1,3-dimethylimidazol-2-ylidene adsorbed on amorphous SiO2 with 2.1 OSiMe3 and 2.1 OH per nm², molecular adsorption, coverage 0.69 nm⁻² | RPBE-D3//r2SCAN+rVV10 (remark: not checked against measurements; distant slab atoms move, so it may depend on the cell's size; one small patch, and a learned potential made the glass; the surface is metastable, as it has a lower form; at best metastable, as a reacted form is lower in r2SCAN+rVV10; a bond of the surface opens) | adsorption energy E$_{ads}$ (negative = exothermic) -0.72 eV
free-standing (010) slab of monoclinic (P21/c) HfO$_{2}$ with 6 cation layers, with 1 × (3 O → 2 N) substitution on each surface per 26 Å² cell | r2SCAN+rVV10 (remark: not checked against measurements) | average Bader charge per cation in cation layer 1 from each surface, both sides averaged 2.47 e | average Bader charge per cation in cation layer 2 from each surface, both sides averaged 2.53 e | average Bader charge per cation in cation layer 3 from each surface, both sides averaged 2.65 e
an isolated pair of neutral P atoms, lowest electronic state found, spin-unrestricted | scalar-relativistic r2SCAN | total spin squared ⟨S²⟩ at an interatomic distance of 1.5 Å 0.00 | total spin squared ⟨S²⟩ at an interatomic distance of 1.6 Å 0.00 | total spin squared ⟨S²⟩ at an interatomic distance of 1.8 Å 0.00
Al5 on S-deficient monolayer MoS$_{2}$ (freestanding, one S vacancy per 16 top S sites), putative global minimum, unreacted with the surface | r2SCAN+rVV10 (remark: this method missed its lab check; each separated part has a vacancy of its own) | average adatom–adatom binding energy per atom of the cluster, isolated-adatom reference (positive = attractive) -0.12 eV | energy cost of splitting off one atom as an isolated adatom -0.66 eV | fragmentation energy, N → 3 + 2 atoms, both fragments adsorbed -0.87 eV
a-InZnO (In:Zn = 1:5), Zn atom (bonded to 5 O; to 4 O without the defect; 3.23 Å from the defect) at an O vacancy (charge +2; the missing O was bonded to 3 In; nearest metals In at 2.1 Å, In at 2.3 Å, In at 2.9 Å, Zn at 2.9 Å and Zn at 3.1 Å) | LAK on r2SCAN geometries (remark: such values missed their lab check; a learned potential made the glass; includes a lasting rearrangement of the glass) | ⁶⁷Zn quadrupole coupling C_Q (eQV_zz/h) 10.9 MHz
loss of one H atom from adsorbed NHNH to the Mo(321) surface, leaving NHN* and H* | optB88-vdW//rev-vdW-DF2 (remark: not checked against measurements) | reaction energy with each species adsorbed separately -0.46 eV
IGZO in P2/m, complex formed by an interstitial F atom and an Al dopant on a Ga site, Ga and Zn ordered in rows, charge 0, spin 1/2, about C1 symmetry, nucleus: Al with 1 F at 1.78 Å and 5 O at 1.83 to 2.07 Å, part of the defect, 2.07 Å from the atom with the most spin | r2SCAN on HSE06 geometries (remark: the isotropic part lacks core polarization) | isotropic hyperfine parameter a for ²⁷Al -9.92 MHz | ²⁷Al anisotropic hyperfine constant b (A∥ = a + 2b) 1.02 MHz
amorphous-like RuO$_{2}$ layer on Ru(0001) with 3.8 surface OH per nm² (modelling Ru's native oxide), reaction O-H* + Ru(tmm)(CO)3 → O-Ru(CO)3(tmm·H)* (Ru(tmm)(CO)3 = tricarbonyl(trimethylenemethane)ruthenium) at a full inhibitor layer of butanethiol (bound by BuSH + OH* → C4H9S* + H2O; 3.8 per nm²), less one molecule per cell,, lateral cell area 1.57 nm², under 10 Pa of gas | transition-state theory on optB88-vdW//r2SCAN+rVV10 (remark: not checked against measurements; a higher saddle may lie on the way; an unconfirmed saddle; its electronic state is in doubt; one patch of a glass that a learned potential made; the reference layer relaxed to a lower form; with estimated vibrations) | log k (base 10, k in s⁻¹) for the surface reaction from the adsorbed state at 250 °C -4.9
amorphous In-Ga-Zn-O (In:Ga:Zn = 5:1:6), In atom (bonded to 5 O; 3.61 Å from the defect) at an O vacancy holding two H (charge 0; as two H on metals; the missing O was bonded to 1 In and 3 Zn; nearest metals Zn at 1.9 Å, Zn at 1.9 Å, In at 2.1 Å, Zn at 2.2 Å and In at 3.6 Å) | r²SCAN (remark: not checked against measurements; a learned potential made the glass; with the core hole its sign may differ) | initial-state In 1s core-level shift (CLS) from the mean In binding energy in the defect-free film 0.37 eV | initial-state In 1s core-level binding energy shift relative to the same atom in the defect-free structure 0.08 eV
La on Si's site in a stack of amorphous SiO$_{2}$ between Ru(0001) electrodes with 1.1 more O per nm², 2.8 Å from the outermost electrode plane at interface 1, site bonded to 4 O, 10.5×10¹³ cm⁻² | LAK (remark: one site in one model; includes another atom's leaving its site; only its sign was checked against measurements) | ΔΦ$_{B}$,n (> 0 when the effective work function increases) 0.28 eV
fluorinated rutile SnO2(110), with 9.3 F per nm², reaction Sn* + 4 F* + Hacac(g) → Sn vacancy + SnF3(acac)(g) + HF(g) at a top Sn atom (originally bonded to 5 O and 1 F), 1.29 nm² cell | HSE06-D3(BJ)//r2SCAN+rVV10 (remark: r2SCAN+rVV10 missed its lab check on which materials etch; sensitive to the slab's thickness) | ΔE$_{rxn}$ per atom removed (overall reaction) 5.27 eV
zirconium nitride in Fm-3m | PBEsol + non-self-consistent spin-orbit coupling on rescaled r2SCAN geometries (remark: not checked against measurements) | bulk ballistic conductance per unit area along [001] at room temperature 1.05 ×10¹⁵ S/m²
gas-phase dissociation Ge(O)Me2 → Ge(O)Me + CH3 | r2SCAN-D4//ωB97X-D3(BJ) (remark: not checked against measurements) | BDE at 0 K 2.58 eV
AlHCl2(a) → AlCl2(a) + H(a) on the Al-terminated (110) face of Al3Ta | RPBE//rev-vdW-DF2 (remark: the top lies below the separated reactants or products) | E$_{a}$ from the adsorbed reactant 0.52 eV | transition-state energy relative to the gas-phase reactant -0.97 eV
amorphous In-Ga-Zn-O (In:Ga:Zn = 1:1:2), H atom (neighbours Zn at 1.71 Å (which has 3 O), In at 1.91 Å (5 O); nearest O at 2.65 and 2.67 Å) at interstitial H (charge -1; as H on metal; nearest metals Zn at 1.7 Å, In at 1.9 Å, Zn at 3.2 Å, Ga at 3.3 Å and Ga at 3.3 Å) | r²SCAN (remark: such values missed their lab check, which had only other elements; a learned potential made the glass; usually not the lowest form at this charge) | C_Q(²H) 0.074 MHz | η (EFG) 0.05
gas-phase reaction Al(CH3)3 + SiH3OH → Al(OSiH3)(CH3)2 + CH4, second reactant: a molecular model of a lone silanol, in its smallest model; surface modeled: silica | ωB97M-V//ωB97X-D3(BJ) | Eckart tunnelling correction κ for the highest-energy TS at 100 °C 1 | Eckart tunnelling correction κ for the highest-energy TS at 200 °C 1 | Eckart tunnelling correction κ for the highest-energy TS at 300 °C 1 | Eckart tunnelling correction κ for the highest-energy TS at 400 °C 1
copper in Fm-3m, interstitial oxygen at an extrinsic stacking fault (ESF) on the (111) plane | PBEsol on r2SCAN geometries (remark: not checked against measurements) | minimum segregation energy over the fault sites (E$_{seg}$ < 0 when bound) -0.168 eV
diamond cubic Si in Fd-3m, Sb on Si's site next to interstitial C, charge +2, spin 1/2, about Cs symmetry | PBEsol on HSE06 geometries (remark: another electronic state than HSE06's) | N↑ − N↓ summed over all C atoms 0.13 electrons | N↑ − N↓ summed over all Sb atoms 0.00 electrons | N↑ − N↓ summed over all Si atoms 0.86 electrons
Ta3N5 in Cmcm, interstitial Cu | HSE06 (remark: a lower state may be missing; this method missed its lab check on levels) | zero-phonon transition energy for electron capture by the q = +2 defect 1.71 eV | Franck-Condon shift d$_{FC}$ for capture of an electron by a center of charge +2 0.59 eV | mean energy of the phonons coupled to electron capture by a center of charge +2 62 meV | lower bound on the Huang–Rhys factor S for electron capture in charge state +2 9.4 | classical ΔE$_{b}$ for nonradiative electron capture at charge +2 0.54 eV | emission maximum assuming radiative electron capture by a center of charge +2 1.12 eV
the gas-phase ligand exchange ScCl3 + SiH3N(CH3)2 → Sc(N(CH3)2)Cl2 + SiH3Cl | ωB97X-D3(BJ) | r(Sc–Cl) of the reacting bond in the first reactant 2.27 Å | MBO of the reacting Sc–Cl bond in reactant 1 1.09 | first reactant's Hirshfeld charge on scandium 0.70 e | r(Si-N) for the reacting bond of reactant 2 1.72 Å | Si-N Mayer BO (reacting bond, reactant 2) 1.11 | Hirshfeld partial charge on the Si atom of the second reactant 0.34 e
Mo(NH$_{2}$)F$_{2}$* → MoF$_{2}$* + NH$_{2}$* on the Mo/N-terminated β-Mo$_{2}$N(001) surface | rev-vdW-DF2 (remark: this method puts whole depositions too far uphill) | reaction energy with each species adsorbed separately 0.30 eV
the gas-phase dissociative electron attachment e⁻ + AlH2(OH) → AlH2⁻ + OH | B2GP-PLYP-D3(BJ)//ωB97X-D3(BJ) (remark: not checked against measurements) | thermochemical reaction threshold ΔE(0 K) 4.60 eV
SiHF$_{3}$* → SiHF$_{2}$* + F* step on ruthenium/silicon-terminated CsCl-type RuSi(110) | harmonic transition-state theory on optB88-vdW//rev-vdW-DF2 (remark: the same calculation in rev-vdW-DF2 missed its lab check on barriers; the barrier may be too low, as DFT didn't follow the whole path; it probably has a faster way to split; DFT didn't follow the whole path) | common logarithm of the rate constant of the back reaction in s⁻¹ per site, at 300 °C and unit coverages -0.2 | base-10 logarithm of the reactive sticking coefficient at 300 °C -10.0
gas-phase dissociative electron attachment e⁻ + SiBr(NMe2)2 → Si(NMe2)2 + Br⁻ | ωB97M-V//ωB97X-D3(BJ) (remark: not checked against measurements) | thermochemical reaction threshold ΔE(0 K) -1.18 eV